compound	space group	system	functional	mean separation of the defect's carbon atom from 3 neighbouring molybdenum atoms [Å]	mean separation of the defect's fluorine atom from 2 neighbouring molybdenum atoms [Å]
2H-MoS2	P63/mmc	C on S's site next to F on S's site, 2H polytype, at the measured lattice, charge -1, Cs symmetry	DFT (PBEsol)	1.975	2.210